Simulation summary

Crystal  Space group  Functional  E$_{form}$ [eV atom⁻¹]  experiment
orthorhombic Sr$_2$LaGaO$_5$  #69  r²SCAN  -3.0  -
tetragonal SrLaCrO$_4$  #107  r2SCAN+U  -3.2  -
orthorhombic K$_2$GeAs$_2$  #72  r2SCAN+rVV10  -0.5  -
tetragonal MgZn$_2$F$_6$  #136  r²SCAN  -3.0  -
tetragonal tantalum mononitride (TaN)  #109  r²SCAN  -1.3  TaN (hexagonal): formation enthalpy = -251 kJ/mol, or -1.3 eV/atom (298 K)
hexagonal Ba$_3$InB$_9$O$_{18}$  #176  r²SCAN  -2.8  -
Tl2Mn2O7  Fd-3m  r2SCAN+U  -1.4  -
monoclinic terbium calcium oxyborate (Ca$_4$TbO(BO$_3$)$_3$)  #8  r²SCAN  -3.2  -